{"formula": "Ruddlesden-Popper Mn2Sr3O7", "xc": "HSE06", "ε∞": 5.67, "index of refraction": 2.38, "birefringence": 0.096, "optical reflectivity at photon energies below Eg": 0.167, "clamped-ion polarisability [Å³ per formula unit]": 21.0}
{"formula": "AlWO4", "sg": "C2/m", "xc": "HSE06", "ε∞": 4.95, "index of refraction": 2.23, "birefringence": 0.578, "optical reflectivity at photon energies below Eg": 0.144, "clamped-ion polarisability [Å³ per formula unit]": 8.07}
{"formula": "zinc manganese aluminum selenide (ZnMnAl4Se8)", "sg": "P-4, No. 81", "xc": "HSE06", "ε∞": 5.49, "index of refraction": 2.34, "birefringence": 0.006, "optical reflectivity at photon energies below Eg": 0.162, "clamped-ion polarisability [Å³ per formula unit]": 48.5}
{"formula": "SrZn(CO3)2", "sg": "R-3", "xc": "r2SCAN", "ε∞": 2.84, "ionic dielectric constant": 8.58, "index of refraction": 1.69, "birefringence": 0.193, "optical reflectivity at photon energies below Eg": 0.065, "clamped-ion polarisability [Å³ per formula unit]": 10.5}
{"formula": "strontium hafnium iridium oxide (Sr2HfIrO6)", "sg": "C2/m, No. 12", "xc": "HSE06", "ε∞": 5.14, "index of refraction": 2.27, "birefringence": 0.059, "optical reflectivity at photon energies below Eg": 0.151, "clamped-ion polarisability [Å³ per formula unit]": 17.9}
{"formula": "CsCuF4", "sg": "I4/mcm", "xc": "r2SCAN", "remark": "has imaginary modes", "ε∞": 2.31, "index of refraction": 1.52, "birefringence": 0.101, "optical reflectivity at photon energies below Eg": 0.043, "clamped-ion polarisability [Å³ per formula unit]": 8.58, "largest ωLO among the polar modes [cm^-1]": 711}
{"formula": "calcium cobalt nitride (Ca6CoN5)", "sg": "P6_3/mcm, No. 193", "xc": "HSE06", "ε∞": 5.14, "index of refraction": 2.27, "birefringence": 0.218, "optical reflectivity at photon energies below Eg": 0.150, "clamped-ion polarisability [Å³ per formula unit]": 28.1}
{"formula": "lithium beryllium nitride (LiBeN)", "sg": "P2_1/c, No. 14", "xc": "HSE06", "ε∞": 4.01, "index of refraction": 2.00, "birefringence": 0.143, "optical reflectivity at photon energies below Eg": 0.112, "clamped-ion polarisability [Å³ per formula unit]": 3.02}